DFT results

Task: estimate the r²SCAN result for Pr₂OSe₂ (P2₁/c, no. 14).
Answer: D_calc 6.28 g/cm3 and formation energy ΔEcp relative to the most competing phases 5 meV/atom

Task: estimate the r2SCAN+U result for MnSe₂O₅ (Fdd2, no. 43).
Answer: D_calc 3.82 g/cm3 and formation energy ΔEcp relative to the most competing phases 98 meV/atom
Measurements on MnSe2O5 (ZnSe2O5 type, Pbcn) find a density of 4.2 g/cm³ (single crystal).

Task: estimate the r2SCAN+rVV10 result for WOCl₂ (tungsten(IV) oxydichloride) (P6₃/m, no. 176).
Answer: D_calc 4.59 g/cm3, energy of cohesion 4.83 eV/atom and total density of states (TDOS) at EF 0.463 per eV per atom
Experimentally, WOCl2 (monoclinic) has a density of 5.92 g/cm³.

Task: estimate the GGA-PBE result for cubic SrTiO3 (Pm-3m).
Answer: D_calc 4.99 g/cm3, formation energy ΔEcp relative to the most competing phases -26 meV/atom and energy of cohesion 6.39 eV/atom
Experimentally, SrTiO3 (Pm-3m) has a density of 5.12 g/cm³ (tausonite, cubic perovskite).